Computed values

When Cs2Na3LiP2 in Pm is calculated with SG4, the formation enthalpy is -0.26 eV per atom. We ran PET-MAD-S 1.6+D3(BJ) (machine-learned potential) on LiCu2PSe4 in I-42m and found that its formation enthalpy is -0.45 eV per atom. We ran r²SCAN on ZnIn$_2$SiTe$_4$ in #121 and found that its formation enthalpy is -0.26 eV per atom. When intermetallic Sc$_4$HfZrCo$_6$ in #139 is calculated with r²SCAN, the formation enthalpy is -0.37 eV per atom. When Hf2TiV6Mn3 in Immm is calculated with r²SCAN, the formation enthalpy is 0.01 eV per atom. We ran LDA on RbCdTlCl$_6$ (rubidium cadmium thallium chloride) in #149 (remark: doubtful: it relaxed to a cell whose proportions differ from the given one's by over 8%) and found that its formation enthalpy is -1.31 eV per atom. We ran PET-OMat-S (machine-learned potential) on Zn$_3$BeS$_2$Se$_2$ in #38 and found that its formation enthalpy is -0.77 eV per atom. We ran PBEsol on ordered SnS$_{0.75}$Se$_{0.25}$ in #12 and found that its formation enthalpy is -0.46 eV per atom.